{"compound": "HgZn3Te4", "space_group": "P-43m", "method": "LDA", "minimum optical phonon frequency ω_min at the Γ point (imaginary modes negative) [1/cm]": 32.79}
{"compound": "InPd5", "space_group": "R32", "method": "LDA", "remark": "doubtful: it includes the strain energy of another functional's geometry", "ΔH_f [eV per atom]": -0.28}
{"compound": "YZnSi", "space_group": "I41md", "system": "on the lattice of LaZnSi", "method": "N12", "near-Fermi-level density of states (DOS, window half-width ≈ 0.2 eV) [states/eV per atom]": 0.437}
{"compound": "K2AsBr5", "space_group": "C2", "method": "r²SCAN+D3(BJ)", "remark": "doubtful", "direction-averaged hole mass m_h (harmonic mean) [m_e]": 1.805}
{"compound": "NbRhPtAg", "space_group": "I-4m2", "method": "PBEsol", "Debye characteristic temperature from elastic data [K]": 358.8}
{"compound": "RuRhSn4", "space_group": "I422", "method": "PBEsol", "average volume per atom [Å3/atom]": 19.3}
{"compound": "LuSbI6", "space_group": "C2", "method": "optB88-vdW", "minimum optical phonon frequency ω_min at the Γ point (imaginary modes negative) [1/cm]": 35.62}
{"compound": "ScZnRbBr6", "space_group": "P312", "method": "PET-OMAD-S (machine-learned potential)", "average volume per atom [Å3/atom]": 33.6}
{"compound": "Ag2InLi3At6", "space_group": "P31m", "method": "r²SCAN", "average volume per atom [Å3/atom]": 40.9}
{"compound": "HP-bismuth oxide", "space_group": "P31c", "system": "biaxially strained by -0.8% in the (0001) plane", "expt.": "unstrained Bi2O3 (α, monoclinic, P21/c): band gap 2.85 eV", "method": "r²SCAN0+SOC", "calculated band gap [eV]": 3.69}
{"compound": "CuRhRuNb", "space_group": "Pmmm", "method": "HSEsol", "average volume per atom [Å3/atom]": 13.6}
{"compound": "zinc silicon nitride", "space_group": "R3m", "system": "under 6 GPa", "method": "GW (G0W0@r²SCAN)", "calculated band gap [eV]": 2.40}
{"compound": "RhLiCs2Cl6", "space_group": "P-3m1", "method": "PET-OMAD-S (machine-learned potential)", "remark": "without LO-TO splitting", "maximum zone-center phonon frequency (no LO-TO splitting) [1/cm]": 344}
{"compound": "Hg3MgTe4", "space_group": "P-43m", "method": "HSE06", "ΔH_f [eV per atom]": -0.46}
{"compound": "CuNiPdSi", "space_group": "I-4m2", "method": "HSE12", "average volume per atom [Å3/atom]": 12.0}
{"compound": "PtRhZr", "space_group": "P63/mmc", "method": "PET-MAD-S 1.6 (machine-learned potential)", "minimum optical phonon frequency ω_min at the Γ point (imaginary modes negative) [1/cm]": 80.08}